First-principles data

Compound  Case  Functional  Shortest bond from the adsorbed Ga to the surface's N [Å]  Shortest bond from the adsorbed Ga to the surface's Al [Å]  Shortest bond from the adsorbed H to the surface's Al [Å]
pristine AlN(11-20)  reaction GaH(g) → GaH* (adsorption of a growth species), simulation box cross-sectional area: 1.07 nm2  r2SCAN+rVV10  2.05  2.65  1.75